First-principles data

Within HSE, O vacancy with 2 added H atoms near the amorphous La₂O₃/amorphous SiO₂ interface (1.8 Å deep in a-La₂O₃, measured from interface 1) (remark: one site in one model; a metastable level; the passivant doesn't stay bonded at the defect; the defect moves or rebonds away from this site; includes a wider rearrangement of the stack; an unsure charge correction; its depth differs with its charge; this method missed its lab check) is found to have a (+4/+3) charge transition level above the VBM of amorphous La₂O₃ of 4.11 eV.